DFT-HSE06 predicts that Al3 Cr4 In1 Mg4 S16 (#10) has a ΔEf of -1.23 eV per atom.